{"formula": "PdHoSb", "sg": "P6₃mc", "xc": "GGA-PBE", "density [g/cm3]": 9.67, "electronic density of states at the Fermi level N(E_F) [per eV per atom]": 0.12}